Computed values

| compound | space group | functional | computed band-gap energy [eV] |
|---|---|---|---|
| In₈P₇As | R3m, rhombohedral | r²SCAN | 0.76 |